Calculated properties

rSCAN run on wurtzite HgS, (11-20) face, film thickness 6.2 Å (remark: doubtful: the cells may differ in a second way, such as a distortion that only some of them made, so their differences needn't come from the stated change) finished: ionization potential (IP) = 5.99 eV; vs lab value: HgS (phase not stated): ionisation energy 5.9 eV (photoelectric threshold)